{"formula": "CHCHCHCHC* + O* -> CCHCHCHC* + OH* on Ru (10-11)", "xc": "RPBE//rev-vdW-DF2", "remark": "not checked against measurements", "ΔEr (each adsorbed species calculated separately) [eV]": 0.27}
{"formula": "H-transfer step from adsorbed CH3CH2CH2 to the Mo(110) surface, CH3CH2CH2* → CH3CH2CH* + H*", "xc": "optB88-vdW//rev-vdW-DF2", "remark": "not checked against measurements", "ΔEr (each adsorbed species calculated separately) [eV]": -0.30}
{"formula": "non-crystalline SiO2", "case": "reaction Si-O + H2 → Si-H + H-O of one molecule with one Si-O bond, at one 1.63 Å bond picked as typical, with the attacked Si bonded to 4 O, and the leaving O to 2 Si at an angle of 128° to the bond", "xc": "r2SCAN on r2SCAN+rVV10 geometries", "remark": "the same calculation in r2SCAN+rVV10 missed its lab check on reaction energies; a learned potential made the glass", "ΔrE relative to the infinitely separated molecule and glass, negative if exoergic [eV]": 1.73}